With DD-PBE0 + transition-state theory with r2SCAN prefactors, we obtain for interstitial hydrogen in amorphous indium tin zinc oxide (In:Sn:Zn = 3:1:2) (independent structural model 2 with 145 atoms) (remark: a learned potential made the glass; the activation energy is too high, to judge by measurements on In-Ga-Zn oxides) an Arrhenius Ea of defect diffusivity D, charge +1, 100–400 °C of 0.96 eV and a log10 of the diffusion prefactor in cm²/s (charge +1, 100 to 400 °C) of -2.2.